Simulation summary

Within r²SCAN+rVV10, Sr₂CoZnO₂Se₂ in Cm is found to have a largest spin moment on one atom of 2.266 μB.
A (110) film of YMnAu4 (about 8 Å thick, with Cu for the outermost Au) was studied in HSE06 hybrid DFT, where its largest spin moment on one atom equals 4.522 μB.
A sheet of Cu2MoCl6 was studied in r²SCAN+D3(BJ), where its largest spin moment on one atom equals 1.823 μB.
The (110) surface of TiMnCoGe in F-43m (8.1 Å film) was studied in DFT (PBEsol), where its largest spin moment on one atom equals 2.606 μB.